According to PBEsol, Cu2SiO4 (I4_1/amd, no. 141) has a frontier d-band width of 1.29 eV, a t_max (frontier d bands) of 0.100 eV, an effective lattice dimensionality set by the strong intersite hopping amplitudes of 3 and an energy spread of the frontier d-orbital levels of 0.00 eV.
At the HSE06 level, thortveitite-type Mg2As2O7 shows a theoretical bandgap of 5.58 eV.
According to r2SCAN, NbMoO5 (P-1) has a net magnetization of 0.14 μB per atom.
According to r2SCAN, Co2Cs2O5 (R-3c, no. 167) has a net magnetization of 0.00 μB per atom.
At the r2SCAN+U+rVV10 level, MnNiBr4 (P2_12_12, no. 18) shows a V/N of 24.4 Å^3/atom.
At the r2SCAN level, BiPtCe (F-43m, no. 216) shows a net magnetization of 0.00 μB per atom.
According to the Bethe-Salpeter equation (on r2SCAN's bands, from HSE06's gap), AuRbCl2 (I4/mcm, no. 140) (gap: HSE06) has an optical gap (first bright exciton, based on the HSE06 fundamental gap) of 4.02 eV.
At the r2SCAN+U+rVV10 level, V2Sr4Ba3O11 (I4/mmm, no. 139) shows a calculated density of 5.54 g/cm^3.
At the G₀W₀@r2SCAN level, Cs2AsF5 (Cmcm, no. 63) shows a lowest direct r2SCAN+G0W0 bandgap of 8.50 eV and an E_g,dir − E_g (G0W0 on r2SCAN) of 0.06 eV.
At the r2SCAN level, Zn2BaP2 (I4/mmm, no. 139) shows a calculated density of 5.15 g/cm^3, a ΔE vs. competing phases of 25 meV per atom and a cohesive energy (E_coh) of 3.17 eV per atom.
According to PBE, Eu2RbF5 (I4/mcm, no. 140) has a formation energy per atom of -3.40 eV per atom.
At the HSE06 level, TiLaSbO6 (P312, no. 149) shows a theoretical bandgap of 4.69 eV.
According to r2SCAN, Al4Fe5 (I4/mmm, no. 139) (remark: the magnetic order is undecided) has a net magnetization of 0.00 μB per atom.
At the r2SCAN level, inverse perovskite Sr3SbN shows a calculated density of 4.75 g/cm^3 and a cohesive energy (E_coh) of 3.68 eV per atom.
According to r2SCAN, PdYSi (P-6m2, no. 187) has a V/N of 19.4 Å^3/atom.
According to HSE06, ScTl2NaBr6 (Fm-3m, no. 225) has a theoretical bandgap of 4.33 eV.